First-principles data

Compound & Space group & System & Functional & Remark & Result \\
\hline
CuMg$_4$V$_2$O$_{10}$ & C2 & - & r2SCANh & - & cell volume per atom 11 Å^3/atom \\
Cr$_3$Ni$_3$Pd & Pbcm & - & r2SCAN & - & enthalpy of formation 0.0 eV atom⁻¹ \\
Ba2Mn2BeAs2Te2 & P-4m2 & - & HSE06 & - & theoretical energy band gap 1.2 eV \\
Y$_2$Si$_5$ & Cmcm & non-spin-polarized & r2SCAN & - & mass per unit volume 3.77 g/cm^3; energy of cohesion 5.01 eV atom⁻¹; DOS at E$_F$ 0.259 per eV per atom \\
CuPt$_3$CrS$_5$ & P1 & - & r2SCAN+rVV10 & the magnetic order is undecided & net spin moment 0.0 μB per atom \\
BaTcO$_3$ & Pm-3m & (110) surface plane & r2SCAN & - & E$_{surf}$ 1.5 J/m2 \\
V$_3$In$_2$Sn$_5$ & Pmc2$_1$ & - & r2SCAN & - & enthalpy of formation -0.1 eV atom⁻¹ \\
CaMnBeP$_2$ & P4/nmm & - & r2SCAN & - & energy lowering from the most stable collinear to a spiral spin structure 5.1 meV per magnetic atom; spin-spiral period 20 angstrom; angle away from parallel or antiparallel alignment for the spiral's nearest rotating spins 48 deg; spin rotation per unit length along the spiral propagation direction 180 ° per nm \\
MoGeBi & P2/c & - & r2SCAN+rVV10 & - & mass per unit volume 9.61 g/cm^3; formation energy ΔE$_{cp}$ relative to the most competing phases 80 meV atom⁻¹; energy of cohesion 4.24 eV atom⁻¹; DOS at E$_F$ 0.41 per eV per atom \\
Hf$_2$O$_3$Se & P2$_1$/m & - & r2SCAN+rVV10 & - & cell volume per atom 14 Å^3/atom \\
CPN$_3$ & R-3m & - & r2SCAN+rVV10 & - & cell volume per atom 13 Å^3/atom \\
CaMnTiN3 & C2/c & - & r2SCAN & - & theoretical energy band gap 1.1 eV \\